crystal	space group	method	remark	result
Sr$_{2}$MnO$_{3}$	Immm	DFT (PBEsol)	without LO-TO splitting	highest Γ-point phonon frequency 538 cm⁻¹
In5P4Sb	I-4	DFT (r2SCAN)	-	formation enthalpy -0.3 eV per atom